Simulation summary

1. NaSbI4 [C2/m]: r2SCAN+rVV10 exfoliation energy 11.0 meV/Å², exfoliation energy 62 meV/atom, exfoliation energy from a better stacking 12.1 meV/Å²
2. GeSe [R-3m]: r2SCAN+rVV10 exfoliation energy 28.3 meV/Å², exfoliation energy 172 meV/atom, layer step in vacuum level 0.31 eV, layer thickness between outermost nuclei 1.43 Å
3. Ca2Cu [Pnma]: r2SCAN+rVV10 exfoliation energy 61.5 meV/Å², exfoliation energy 256 meV/atom, layer states at Fermi level 0.63 per eV per atom, layer work function 3.01 eV, layer thickness between outermost nuclei 4.72 Å
4. nickel disulfide (NiS2) [R-3m]: r2SCAN+rVV10 exfoliation energy 14.2 meV/Å², exfoliation energy 45 meV/atom, exfoliation energy from a better stacking 22.5 meV/Å², layer ionisation energy 5.98 eV
5. Ba8Rh2Pt [C2/m]: r2SCAN+rVV10 exfoliation energy 36.6 meV/Å², exfoliation energy 222 meV/atom, layer states at Fermi level 0.79 per eV per atom, layer work function 2.53 eV, layer thickness between outermost nuclei 4.59 Å
6. Ni2VS3 [P21/m]: r2SCAN+rVV10 exfoliation energy 24.3 meV/Å², exfoliation energy 69 meV/atom, layer states at Fermi level 0.52 per eV per atom, layer work function 5.45 eV, layer net moment 0.46 μB per formula unit
7. platinum diselenide (PtSe2) [Pbca]: r2SCAN+rVV10 exfoliation energy 23.8 meV/Å², exfoliation energy 132 meV/atom, layer ionisation energy 5.69 eV
8. scandium oxyiodide (ScOI) [C2/m]: r2SCAN+rVV10 exfoliation energy 13.9 meV/Å², exfoliation energy 32 meV/atom, layer ionisation energy 6.02 eV
9. Ba2SrZn2Ga2 [R-3m]: r2SCAN+rVV10 exfoliation energy 32.0 meV/Å², exfoliation energy 83 meV/atom, layer states at Fermi level 0.47 per eV per atom, layer work function 2.55 eV, layer thickness between outermost nuclei 8.45 Å
10. Cu2ReCl6 [R-3]: r2SCAN+rVV10 exfoliation energy 18.4 meV/Å², exfoliation energy 68 meV/atom, layer ionisation energy 5.95 eV
11. Ho(NO3)3 [P21/c]: r2SCAN+rVV10 (remark: 4f levels left out) exfoliation energy 15.6 meV/Å², exfoliation energy 17 meV/atom, layer ionisation energy 8.61 eV, layer electron affinity 4.69 eV, layer thickness between outermost nuclei 9.56 Å
12. CoCrSe2 [Pmm2]: r2SCAN+rVV10 exfoliation energy 20.8 meV/Å², exfoliation energy 77 meV/atom, layer states at Fermi level 0.28 per eV per atom, layer band overlap 0.39 eV
13. HgTcBr4 [P-1]: r2SCAN+rVV10 exfoliation energy 11.3 meV/Å², exfoliation energy 50 meV/atom, exfoliation energy from a better stacking 13.6 meV/Å²
14. Na2B2O4(OH)4·6H2O [P-1]: r2SCAN+rVV10 exfoliation energy 39.2 meV/Å², exfoliation energy 60 meV/atom, layer ionisation energy 5.72 eV, layer electron affinity 0.92 eV, layer thickness between outermost nuclei 4.56 Å
15. CoFeTe4 [P2/m]: r2SCAN+rVV10 exfoliation energy 27.8 meV/Å², exfoliation energy 117 meV/atom, exfoliation energy without relaxing the layer 38.6 meV/Å², layer states at Fermi level 0.43 per eV per atom, layer work function 4.89 eV
16. BiNi2Te2 [R-3m]: r2SCAN+rVV10 exfoliation energy 41.3 meV/Å², exfoliation energy 107 meV/atom, layer states at Fermi level 1.16 per eV per atom, layer work function 4.94 eV, layer thickness between outermost nuclei 5.77 Å
17. C2H3AgN6O2 [P21/c]: r2SCAN+rVV10 exfoliation energy 26.5 meV/Å², exfoliation energy 25 meV/atom, layer ionisation energy 4.21 eV, layer electron affinity 1.55 eV, layer thickness between outermost nuclei 10.95 Å
18. BaCa3Pd [I4mm]: r2SCAN+rVV10 exfoliation energy 67.2 meV/Å², exfoliation energy 449 meV/atom, layer states at Fermi level 0.56 per eV per atom, layer step in vacuum level 0.31 eV, layer thickness between outermost nuclei 5.83 Å
19. TaSe2 [R-3m]: r2SCAN+rVV10 exfoliation energy 22.6 meV/Å², exfoliation energy 79 meV/atom, exfoliation energy from a better stacking 24.2 meV/Å², layer states at Fermi level 0.57 per eV per atom, layer work function 4.78 eV
20. LaYGeCl2 [P3m1]: r2SCAN+rVV10 exfoliation energy 14.1 meV/Å², exfoliation energy 44 meV/atom, layer step in vacuum level 0.16 eV, layer thickness between outermost nuclei 6.48 Å
21. In(TeO3)F [P21/c]: r2SCAN+rVV10 exfoliation energy 24.9 meV/Å², exfoliation energy 44 meV/atom, layer ionisation energy 6.97 eV
22. antimony (Sb) [Cmce]: r2SCAN+rVV10 exfoliation energy 29.2 meV/Å², exfoliation energy 151 meV/atom, layer ionisation energy 4.10 eV
23. Sr2RuGa [R3m]: r2SCAN+rVV10 exfoliation energy 41.1 meV/Å², exfoliation energy 162 meV/atom, layer states at Fermi level 0.55 per eV per atom, layer work function 2.81 eV, layer net moment 0.43 μB per formula unit
24. BaNiSi [P4/nmm]: r2SCAN+rVV10 exfoliation energy 40.8 meV/Å², exfoliation energy 109 meV/atom, layer states at Fermi level 0.99 per eV per atom, layer work function 2.55 eV, layer thickness between outermost nuclei 5.44 Å
25. BaSrPdIn [R3m]: r2SCAN+rVV10 exfoliation energy 31.1 meV/Å², exfoliation energy 149 meV/atom, exfoliation energy from a better stacking 31.6 meV/Å², layer states at Fermi level 0.78 per eV per atom, layer step in vacuum level 0.03 eV
26. In3S4 [R-3m]: r2SCAN+rVV10 exfoliation energy 17.6 meV/Å², exfoliation energy 32 meV/atom, exfoliation energy from a better stacking 18.3 meV/Å², layer states at Fermi level 0.14 per eV per atom, layer work function 5.25 eV
27. InTiS2 [P3m1]: r2SCAN+rVV10 exfoliation energy 43.0 meV/Å², exfoliation energy 106 meV/atom, exfoliation energy from a better stacking 48.8 meV/Å², layer states at Fermi level 0.46 per eV per atom, layer step in vacuum level 1.95 eV
28. PbMo2O5(SeO3)2 [P-1]: r2SCAN+rVV10 exfoliation energy 22.0 meV/Å², exfoliation energy 49 meV/atom, layer ionisation energy 7.43 eV
29. Y(NO3)3 [P21/c]: r2SCAN+rVV10 exfoliation energy 15.2 meV/Å², exfoliation energy 17 meV/atom, layer ionisation energy 8.62 eV, layer electron affinity 4.69 eV, layer thickness between outermost nuclei 9.58 Å
30. LiVCl4 [P-1]: r2SCAN+U+rVV10 exfoliation energy 12.2 meV/Å², exfoliation energy 45 meV/atom, layer ionisation energy 7.30 eV, layer electron affinity 5.83 eV
31. KCl5 [Cm]: r2SCAN+rVV10 exfoliation energy 10.6 meV/Å², exfoliation energy 40 meV/atom, layer ionisation energy 7.45 eV, layer electron affinity 4.39 eV
32. ZnGeF4 [C2/c]: r2SCAN+rVV10 exfoliation energy 11.7 meV/Å², exfoliation energy 23 meV/atom, exfoliation energy from a better stacking 14.1 meV/Å², layer ionisation energy 6.80 eV, layer electron affinity 2.66 eV